Computed values

r²SCAN on r²SCAN+rVV10 geometries gives a surface Ir atom (bonded to 9 Ir, and to 2 C of the adsorbate; 1.1 Å below the adsorbate-free surface's top heavy atom; one of 2 alike) beside intact adsorbed aniline on Ir(111)-(2×2) with 0.25 ML of O in fcc sites (adsorption density 0.98 nm⁻²) (remark: a bond of the surface opens) a Bader charge of Ir (ground state) of 0.06 e and a Bader charge of Ir (with the core hole, counting its charge) of -0.10 e.